Simulation summary

ωB97M-V/SMD//B3LYP-D4 with no outer waters run on aqueous species FeCl3(OH)(H2O)⁻, trigonal bipyramidal, sextet finished: minimum Fe–Cl Wiberg bond order = 0.46, maximum Fe–Cl bond order (Wiberg) = 0.47, Wiberg bond order of the Fe–hydroxide bond = 0.58, Fe–OH₂ bond order (Wiberg) = 0.10